First-principles data

TiV2Ru in Immm by PET-MAD-S 1.6 (machine-learned potential) => ΔE_f -0.4 eV/atom
La2CdCu in P4/mmm by DFT-r2SCAN => ΔE_f -0.2 eV/atom
Sc2FeRuIn2 in Amm2, +3.6% uniaxial strain along [100] by DFT-HSE06 => a-axis lattice constant 4.835 Å, length of lattice vector b 4.677 Å, cell parameter along the c axis 9.532 Å, theoretical density 7.342 g/cm3, nearest-neighbor distance averaged over all atoms 2.732 Å, shortest Ru–neighbor distance in the first coordination shell 2.700 Å
RuCu4Al5 in P4/mmm by MACE-MPA-0 (machine-learned potential) => ΔE_f -0.3 eV/atom